Computed values

compound	space group	system	functional	result
CaSb2O4	C2/m, No. 12	neutral Li interstitial defect, 28-atom cell, μi = μi(pure element)	r²SCAN+D3(BJ)	formation energy -0.24 eV
NbS2F2	P-1, No. 2	two-dimensional crystal, 2-layer-thick film	HISS	electron affinity 3.24 eV